crystal	system	functional	remark	out-of-plane kinetic energy of the departing fragment at 23.04 fs [eV]	out-of-plane kinetic energy of the departing fragment at 47.04 fs [eV]	out-of-plane kinetic energy of the departing fragment at 77.04 fs [eV]	out-of-plane kinetic energy of the departing fragment at 112.64 fs [eV]	out-of-plane kinetic energy of the departing fragment at 169.64 fs [eV]	out-of-plane kinetic energy of the departing fragment at 253.64 fs [eV]
rearranged form of bare monoclinic HfO2(001), then modified (O replaced by 2 F: 8.5 per nm²)	recoil ejection of HfF5 from the surface, kick along the outward normal to the group HfF5 as a whole with ligands that it shared with its neighbours, which has 1 Hf-O, 1 Hf-F and 5 F-Hf bonds to the surface and whose Hf lies 1.57 Å below the highest atom, 1.06 nm² cell at 0 K, one trajectory after a recoil of 9.425 eV, the departing fragment being the kicked atoms with any ligands that hung on them, less any that have broken away	r2SCAN molecular dynamics	may be off, as the trajectory didn't conserve energy well	7.07	4.65	3.18	1.70	0.70	0.54